compound & symmetry & functional & wavelength of the dip in R(λ) [nm] & dip reflectance [%] \\
\hline
Nb$_{8}$Sn$_{2}$Ge & C2/m, monoclinic & r²SCAN & 420 & 51 \\
Ti$_{2}$MnAu & P4/mmm, tetragonal & r²SCAN & 490 & 45 \\
Ti$_{6}$CrRh$_{5}$ & Cmmm, orthorhombic & r²SCAN & 420 & 45 \\
CaSnB & P$\bar{6}$m2, hexagonal & r²SCAN & 580 & 27 \\